Calculated properties

Q: What does r2SCAN+SOC give for TaS2 (space group R-3m)?
A: The DOS within ~0.4 eV of E$_F$ is 0.464 states/eV per atom.

Task: estimate the N12 result for HfZr5N6 (space group P-6m2).
Answer: DOS within ~0.4 eV of E$_F$ 0.262 states/eV per atom

Q: What does vdW-DF2 give for orthorhombic TiScMgS$_4$ (space group Imma)?
A: The DOS within ~0.4 eV of E$_F$ is 0.428 states/eV per atom, the DOS spin polarization near E$_F$ is 67.59 % and the largest on-site spin moment is 0.755 μ_B.

Task: estimate the BLYP result for a neutral Ir antisite on the Al site ($\mathrm{Ir_{Al}}$) (8-fold site) in rhombohedral Al$_4$NiIrRu$_2$ (space group R$\bar{3}$m) (cell size N$_{atoms}$ = 32).
Answer: DOS within ~0.4 eV of E$_F$ 0.360 states/eV per atom

Task: estimate the OFR2 result for triclinic SnIn$_2$Ag$_8$ (space group P$\bar{1}$).
Answer: DOS within ~0.4 eV of E$_F$ 0.282 states/eV per atom

Q: What does HSE12s give for a neutral Si vacancy (site 5 of 5) in Si5C (space group Cmc21) (60-atom cell) (remark: doubtful: the average over energy may be far from the value at the Fermi level itself, and can even change the other way)?
A: The DOS within ~0.4 eV of E$_F$ is 0.029 states/eV per atom.

Q: What does PBEsol give for monoclinic Sc$_5$GeSe$_5$ (space group C2/m)?
A: The DOS within ~0.4 eV of E$_F$ is 0.233 states/eV per atom, the polycrystalline shear modulus in the Voigt-Reuss-Hill approximation is 49.33 GPa, the aggregate Young's modulus Y (VRH) is 120.9 GPa, the isotropic Poisson ratio (VRH) is 0.225, the polycrystalline P-wave velocity is 5.314 km s⁻¹ and the v$_t$ (polycrystal) is 3.166 km s⁻¹.

Q: What does PBEsol give for trigonal Sc$_5$Te$_3$ (space group P$\bar{3}$1m)?
A: The DOS within ~0.4 eV of E$_F$ is 0.861 states/eV per atom.

Task: estimate the TPSS result for a neutral Au vacancy ($\mathrm{V_{Au}}$) in rhombohedral AgAu$_2$RhMg$_4$ (space group R$\bar{3}$m) (cell size N$_{atoms}$ = 32).
Answer: DOS within ~0.4 eV of E$_F$ 0.349 states/eV per atom

Task: estimate the HSE06 result for monoclinic Ni$_2$PtRh$_3$Co$_2$ (space group Cm).
Answer: DOS within ~0.4 eV of E$_F$ 0.410 states/eV per atom, DOS spin polarization near E$_F$ -42.51 % and largest on-site spin moment 2.346 μ_B

Task: estimate the SCAN result for substitutional Mn on the Al site ($\mathrm{Mn_{Al}}$) in purple gold (Al$_2$Au) (site fraction 1/16).
Answer: DOS within ~0.4 eV of E$_F$ 0.315 states/eV per atom, DOS spin polarization near E$_F$ -2.14 %, net μ$_{spin}$ per cell 4.227 μ_B and largest on-site spin moment 4.151 μ_B

Task: estimate the r²SCAN result for hexagonal NbS (space group P$\bar{6}$m2).
Answer: DOS within ~0.4 eV of E$_F$ 0.581 states/eV per atom

Q: What does r2SCAN+SOC give for substitutional Pd on the Rh site ($\mathrm{Pd_{Rh}}$) (next to 4 Mg and 4 Y) in trigonal Rh$_3$Y$_2$Mg (space group P$\bar{3}$m1) (site fraction 1/18)?
A: The DOS within ~0.4 eV of E$_F$ is 0.331 states/eV per atom.

Q: What does r2SCAN+rVV10 give for a neutral Cr antisite on the Nb site ($\mathrm{Cr_{Nb}}$) in tetragonal MnCrNb$_2$ (space group P4/mmm) (cell size N$_{atoms}$ = 32)?
A: The DOS within ~0.4 eV of E$_F$ is 0.668 states/eV per atom.

Task: estimate the AM05+U result for cubic InNi$_4$Gd (space group F$\bar{4}$3m).
Answer: DOS within ~0.4 eV of E$_F$ 0.763 states/eV per atom, DOS spin polarization near E$_F$ 6.54 % and largest on-site spin moment 6.921 μ_B

Q: What does r2SCAN+rVV10 give for a neutral Co antisite on the Ru site ($\mathrm{Co_{Ru}}$) (8-fold site) in rhombohedral Al$_3$Ni$_2$CoRu$_2$ (space group R3m) (cell size N$_{atoms}$ = 32)?
A: The DOS within ~0.4 eV of E$_F$ is 0.532 states/eV per atom, the DOS spin polarization near E$_F$ is -38.21 %, the net μ$_{spin}$ per cell is 12.33 μ_B and the largest on-site spin moment is 2.174 μ_B.

Q: What does BLYP give for triclinic Au$_9$Mg$_2$ (space group P$\bar{1}$)?
A: The DOS within ~0.4 eV of E$_F$ is 0.269 states/eV per atom.

Task: estimate the HSE06 result for hexagonal VTaGe (space group P$\bar{6}$2m).
Answer: DOS within ~0.4 eV of E$_F$ 0.171 states/eV per atom, DOS spin polarization near E$_F$ -15.88 % and largest on-site spin moment 1.684 μ_B

Q: What does r²SCAN give for a neutral Al antisite on the Pd site ($\mathrm{Al_{Pd}}$) (12-fold site) in orthorhombic AlPd$_2$Pt (space group Fmmm) (cell size N$_{atoms}$ = 32)?
A: The DOS within ~0.4 eV of E$_F$ is 0.433 states/eV per atom.

Task: estimate the rev-vdW-DF2 result for substitutional Pb on the Nb site ($\mathrm{Pb_{Nb}}$) in anti-NiAs-type NbN (site fraction 1/18).
Answer: DOS within ~0.4 eV of E$_F$ 0.260 states/eV per atom

Q: What does HSEsol give for substitutional Rh on the Si site ($\mathrm{Rh_{Si}}$) in CaF2-type CoSi$_2$ (site fraction 1/16)?
A: The DOS within ~0.4 eV of E$_F$ is 0.249 states/eV per atom.

Task: estimate the HSEsol result for substitutional Sb on the Si site ($\mathrm{Sb_{Si}}$) (9-fold site) in hexagonal Rh$_6$MgSi$_4$ (space group P$\bar{6}$m2) (site fraction 1/12).
Answer: DOS within ~0.4 eV of E$_F$ 0.259 states/eV per atom

Q: What does HSE06 give for substitutional Zn on the Si site ($\mathrm{Zn_{Si}}$) (next to 2 Si and 6 Zr) in monoclinic ZrSi$_2$ (space group C2/c) (site fraction 1/20)?
A: The DOS within ~0.4 eV of E$_F$ is 0.166 states/eV per atom.

Task: estimate the PBEsol result for Sc6As2Te3Se (space group P-1).
Answer: DOS within ~0.4 eV of E$_F$ 0.493 states/eV per atom